Calculated properties

crystal, space group, case, theory, remark, result
amorphous SiO2 with 4.1 F per nm², -, "N atom (bonded to 2 C, and to Si of the surface) of intact adsorbed 1,2,4-triazole, coverage 0.69 per nm²", PBEsol ΔSCF on r2SCAN+rVV10 geometries, "its lab check passed, but had no case like this; one small patch, and a learned potential made the glass; the surface is metastable, as it has a lower form", "N 1s binding energy (referenced to the vacuum level of the adsorbate-free surface, calibrated to one measured line) 406.54 eV"
pristine (-111) facet of m-HfO2, -, "surface Hf atom (bonded to 6 O, and to N of the adsorbate; 0.9 Å below the adsorbate-free surface's top heavy atom; one of 3 alike) beside the adsorbed product of the step Ta(NMe2)5 → Ta(NMe2)4* + NMe2*, adsorbate coverage of 0.76 per nm²", r2SCAN+rVV10, the product may have lower forms, length of the shortest hafnium–oxygen bond 2.04 Å; longest Hf–O bond 2.40 Å; Hf–N bond length to the adsorbate 2.33 Å
reaction RuCp2* → Ru(cyclo[CCHCHCHCH])(Cp)* + H* on Ru(10-15) precovered with 8.9 CO per nm², -, cell cross-section 1.69 nm^2, r2SCAN+rVV10//rev-vdW-DF2, the same calculation in rev-vdW-DF2 missed its lab check on clean surfaces' barriers; it binds differently on the clean surface, "ΔΔE_TS (covered − clean, each vs. gas phase) 2.42 eV"
individual Pt atom on the (100) surface of Nb, -, -, GGA-PBEsol, the same calculation in r2SCAN+rVV10 missed its lab check on barriers, "activation energy for adatom hopping along the easiest direction 1.355 eV; adatom–surface atom exchange barrier, E_ex 1.221 eV"
C, Fd-3m, "In on C's site, charge 0, spin 1/2, about C3v symmetry, nucleus: In with 12 C at 1.89 to 2.61 Å, part of the defect, 1.95 Å from the atom with the most spin", PBEsol on HSE06 geometries, -, e²Qq/h of ¹¹⁵In 706 MHz; spin density integrated over the atom's Voronoi cell 0.076 electrons
dimerized Si0.5Ge0.5(100)-(2×1) with all dimer atoms singly capped by hydrogen, -, "etch step (*Ge)(*Si)GeF2 + HF(g) + H2O(g) → (*Si)GeF3 + *GeH + H2O(g) (HF breaking the Ge-Ge back bond, with H2O as the proton's relay; once the site has reacted with 1 HF), the Ge atom with initial neighbours F 1.75 Å, F 1.77 Å, Si 2.39 Å, Ge 2.42 Å, cleaving its 2.42 Å bond, 1.22 nm² slab cell", RPBE//r2SCAN+rVV10, not checked against measurements; one random arrangement of the alloy, co-adsorption energy of the two reactant molecules (negative if bound) -0.33 eV; overall reaction energy (isolated reactants to isolated products) 0.39 eV; energy of reaction from infinitely separated reactants to surface-bound products prior to desorption 0.36 eV; desorption energy of the gas-phase product 0.03 eV
amorphous Ga-Zn oxide (Ga:Zn = 2:1), -, "O atom (bonded to 2 Ga and 1 Zn; 3.04 Å from the defect) at an O vacancy holding one H (charge +1; as H on metal; the missing O was bonded to 2 Ga and 1 Zn; nearest metals Ga at 1.8 Å, Zn at 2.1 Å, Ga at 2.7 Å, Ga at 3.6 Å and Ga at 3.6 Å)", HSE06 on r2SCAN geometries, such values missed their lab check; a learned potential made the glass, ¹⁷O quadrupolar coupling constant C_Q 6.78 MHz
rutile tin dioxide, -, "Tc_Sn center, charge +2, spin 1/2, about D2h symmetry, nucleus: Sn with 6 O at 2.04 to 2.17 Å, 3.76 Å from the atom with the most spin, mean of 4 alike", HSE, the isotropic part lacks core polarization, principal ¹¹⁹Sn hyperfine coupling constant of smallest magnitude -51.1 MHz; ¹¹⁹Sn HFC tensor principal value (second largest in magnitude) -51.9 MHz; largest-magnitude principal value of the ¹¹⁹Sn hyperfine tensor -64.9 MHz